ordered Si₀.₃₇₅Ge₀.₃₇₅Sn₀.₂₅ (Pm), m/n superlattice, m = 1, n = 1
functional: r2SCAN
mean density of states in a window of roughly ±0.4 eV centred on EF: 0.075 states/eV per atom

BiSbSeTe₂, sheet
functional: PBE+D3(BJ)
computed band gap Eg: 0.8 eV

MnS₂ (manganese disulfide), sheet, bilayer, one layer rotated by 180°, S directly above Mn
functional: LDA
mean density of states in a window of roughly ±0.2 eV centred on EF: 0.539 states/eV per atom
spin polarization around the Fermi energy: -17.56 %
maximum site-projected spin moment: 2.604 μB

BiSbTe₃, sheet
functional: r2SCAN+D3(BJ)
remark: doubtful
valence band maximum below the vacuum level: 5.2 eV